Simulation summary

HSE06 run on ZnS [P42/mnm, no. 136] finished: calculated least direct gap = 3.52 eV [experiment: ZnS (sphalerite, F-43m): band gap 3.6 eV (at Γ)]